Bi substituting for Zr in HfZrO4 (P-4m2) (1 in 4) was studied in PBE0@PBE, where its calculated widest band gap in the vicinity of the Fermi level equals 4.178 eV, its calculated E_gap (HOMO-LUMO) equals 1.616 eV, its net spin magnetic moment per cell equals 1 μ_B and its max. atomic spin moment m_s equals 0.162 μ_B.
Ru replacing Ti (RuTi) (site 2 of 2) in Ti3Sr2BaO9 (P-3m1) (1 in 6) was studied in HSE (remark: doubtful), where its calculated widest band gap in the vicinity of the Fermi level equals 1.052 eV, its net spin magnetic moment per cell equals 2 μ_B and its max. atomic spin moment m_s equals 1.165 μ_B.